Calculated properties

- SrPbMg2O2S2 (P3m1): DFT-LDA (remark: doubtful: it includes the strain energy of another functional's geometry) enthalpy of formation -1.95 eV/atom